1. Mg3MoN3 (Cmcm): PBEsol volume 11.5 Å³ per atom
2. NbV3Se8 (Imm2): r²SCAN+D3(BJ) formation energy from the elements -0.87 eV/atom
3. Ta3V2C5 (C2/m), (100) surface, 13.3 Å film: r²SCAN+SOC (remark: doubtful: it includes the strain energy of another functional's geometry) specific surface energy 3.32 J m-2
4. Y2IrNi (P21/m), (100) surface, 15.6 Å film: HSE06 vacuum work function 2.79 eV
5. CaHfO3 (Cmcm), Na incorporated on the Ca sublattice (Na_Ca) (4-fold site), 1 in 8: r2SCAN computed largest E_g near the Fermi energy 4.655 eV, computed energy separation between the highest filled and lowest empty states 0.000 eV
6. ScV4Ru5 (P4/mmm), (110) surface, 6.4 Å film: MACE-MPA-0 (machine-learned potential) specific surface energy 2.01 J m-2
7. antiperovskite MgCo3C (Pm-3m), Cu incorporated on the Mg sublattice (Cu_Mg), 25% Cu: PBEsol+DMFT largest lasting magnetic moment of any d shell in the paramagnetic regime 0.405 μ_B, max. instantaneous d moment 1.445 μ_B
8. Cu3Au-type PtCu3, As incorporated on the Cu sublattice (As_Cu), 1 in 24: r2SCAN lattice parameter a 3.695 angstrom, ⟨d_NN⟩ (dopant site, 12-fold coordination) 2.647 angstrom, lattice volume change on a per-atom basis 0.951 %
9. TaCo5 (Cmmm), (100) surface, 5.3 Å film: LDA vacuum work function 4.54 eV
10. ScCuZrSe4 (Imma), neutral Se vacancy defect (v_Se) (next to 1 Cu, 1 Sc and 2 Zr), 28-atom cell: HSE06 computed largest E_g near the Fermi energy 0.669 eV, computed energy separation between the highest filled and lowest empty states 0.000 eV
11. K4In4AsP3 (P1): r2SCAN formation energy from the elements -0.54 eV/atom
12. Sc5AuAl4 (P4/mmm), (101) surface, 9.9 Å film: r2SCAN nearest-neighbor distance averaged over all atoms 2.853 angstrom, film thickness measured between the outermost atomic centers 9.058 angstrom, minimum nearest-neighbour distance 2.772 angstrom
13. PtNi3 (R-3m), (10-10) surface, 5.3 Å film: HISS electronic density of states near the Fermi level (within about 0.2 eV) 0.233 states/eV per atom, electron spin polarization in an energy window around E_F -7.62 %, largest single-site spin moment (m_max) 1.013 μ_B
14. Ti5Ge3 (P63/mcm), Li incorporated on the Ge sublattice (Li_Ge), 16.7% Li: HSE03 electronic density of states near the Fermi level (within about 0.4 eV) 0.624 states/eV per atom
15. Ti3MoAlCo (Amm2): optPBE-vdW net magnetization 0.05 μB per atom
16. Pd8Ga2Ge (Immm), (001) surface, 11.4 Å film: r²SCAN+SOC electronic density of states near the Fermi level (within about 0.2 eV) 0.404 states/eV per atom
17. InPO4 (I41/amd), Cd incorporated on the In sublattice (Cd_In), 1 in 6: r2SCAN substitution energy 3.32 eV
18. Sc2RuSn, thin (110)-oriented layer, about 9 Å thick (on the ordered crystal's own axes): PBEsol vacuum work function 4.00 eV
19. Ni2Cu2Al3 (R3m), (11-20) surface, 6.7 Å film: MS0 (remark: doubtful: it includes the strain energy of another functional's geometry) specific surface energy 1.46 J m-2
20. Bi2CuO4 (I4/mmm), (100) surface, 9.8 Å film: LDA (remark: doubtful: it includes the strain energy of another functional's geometry) specific surface energy 1.07 J m-2
21. Y5SiSe4 (I4/m), (100) surface, 9.0 Å film: HSE06 (remark: doubtful: it includes the strain energy of another functional's geometry) specific surface energy 0.96 J m-2
22. Mg4Pd5Cu (P4/mmm): PBEsol (remark: doubtful: the cell is unstable against strain in DFT) elastic constant C11 113.9 GPa, elastic constant C12 135.5 GPa, elastic constant C13 92.37 GPa, elastic constant C33 179.6 GPa, elastic constant C44 68.60 GPa
23. Ca7Mg2N6 (C2/m), P substituting for N (5-fold site), 1 in 12: HSE06 computed largest E_g near the Fermi energy 2.152 eV, computed energy separation between the highest filled and lowest empty states 2.152 eV
24. K2NiF4-type Ba2ZrO4, Ta incorporated on the Zr sublattice (Ta_Zr), 1 in 5: r²SCAN+D3(BJ) computed largest E_g near the Fermi energy 3.426 eV, computed energy separation between the highest filled and lowest empty states 0.000 eV